First-principles data

- hydroxylated α-cristobalite SiO2(101) (single silanols, 4.9 OH/nm²), C atom (in C2H5S; bonded to 2 H, C and S) of the adsorbed product of the step OH* + EtSH → SEt* + H2O, adsorbed at an areal density of 0.61/nm²: r²SCAN+rVV10 (remark: the product may have lower forms) bond length C-H 1.09 Å, bond length C-C 1.52 Å, bond length C-S 1.85 Å, height above the adsorbate-free surface's top heavy atom 1.2 Å